Calculated properties

compound & symmetry & system & functional & remark & result & observed \\
\hline
Zn₃S₂Se & Imm2 & biaxial ε_∥ = -2%, (010) plane & MACE-MPA-0 (machine-learned potential) & - & strain energy per atom 6.775 meV/atom; average in-plane stress (tensile positive) -2.570 GPa & - \\
NbRb₃O₈ & I-42m & biaxial ε_∥ = -1%, (100) plane & revTPSS & - & average electron effective mass 2.23 m0 & - \\
PbH2 & Pnma & - & DFT (PBEsol) & - & minimum optical phonon frequency ω_min at the Γ point (imaginary modes negative) -335.6 cm^-1 & - \\
SrLi₄Se₂Br₂ & P4/mmm & under uniaxial strain of -1.5% in the [110] direction & DFT (PBE) & - & cell parameter a 4.528 angstrom; lattice parameter c 11.37 angstrom; mass density 3.087 g/cm3; mean NN distance 2.635 angstrom; distance from bromine to the closest atom in its first coordination shell 2.863 angstrom; maximum distance from Br to its first-shell neighbors 3.230 angstrom & - \\
Au₂Ti & I4/mmm & biaxial ε_∥ = -0.8%, (001) plane & DFT (PBEsol) & - & net spin moment 0.10 μB/atom & - \\
Ba₂Si & Fm-3m & - & DFT (PBEsol) & - & volume 40.0 A^3/atom & - \\
CoRu₇ & Pmmm & - & PET-OMat-S (machine-learned potential) & - & B_0 271 GPa & - \\
CrTa₂N₃ & P-6 & - & PET-OMat-S (machine-learned potential) & without LO-TO splitting & ω_max(Γ) 653 cm^-1 & - \\
NiSi & Cmmm & - & DFT (PBEsol) & - & density of states within about 0.4 eV of the Fermi energy 0.339 states/eV per atom & - \\
rocksalt NaCl & Fm-3m & under uniaxial strain of -3% in the [111] direction & DFT (PBEsol) & - & minimum optical phonon frequency ω_min at the Γ point (imaginary modes negative) 170.4 cm^-1; mean clamped-ion dielectric constant 2.581; zero-frequency electronic refractive index (directional average) 1.607; birefringence n_∥ − n_⊥ relative to the optic axis 0.000 & unstrained NaCl (Fm-3m): electronic permittivity 2.25 (table mostly at 300 K), refractive index 1.49 (mid-IR optics) \\
Ga5InAs6 & P3m1 & - & GFN1-xTB (tight binding) & - & B_0 58 GPa & - \\
Ga5AlAs6 & Cm & - & DFT (PBEsol) & doubtful: the gap is so narrow that the bands may be inverted & average electron effective mass 0.02 m0 & - \\
BiVO4 & P2/m & - & MACE-MPA-0 (machine-learned potential) & doubtful: it relaxed to a cell whose proportions differ from the given one's by over 8% & Voigt–Reuss–Hill shear modulus 70.08 GPa; VRH Young's modulus 184.1 GPa; Poisson's ratio from the Hill-averaged bulk and shear moduli 0.313; longitudinal wave speed c_L in a polycrystal 6.092 km s⁻¹; v_t (polycrystal) 3.177 km s⁻¹; θ_D^el 451.1 K & - \\
BiSbSe₃ & Cc & (100) in-plane biaxial strain of +2%, no out-of-plane cell relaxation & WC & - & computed energy gap 0.29 eV & - \\
Ni₅Pt₄Fe₂Mn & Pmm2 & biaxial ε_∥ = -1%, (100) plane & DFT-LDA & - & net spin moment 1.13 μB/atom & - \\
In6AlPAs6 & Cm & +2% biaxial strain in the (010) plane & r2SCAN meta-GGA & - & computed minimum direct energy gap 0.146 eV & - \\